Computed values

- K<sub>3</sub>InBr<sub>4</sub> in I4/mmm: HSE03 theoretical band gap 3.0 eV